formula, space group, theory, R at λ = 450 nm [%], R at λ = 550 nm [%], R at λ = 633 nm [%], R at λ = 650 nm [%]
intermetallic Ta4Mo, I4/mmm, r2SCAN meta-GGA, 49, 49, 49, 49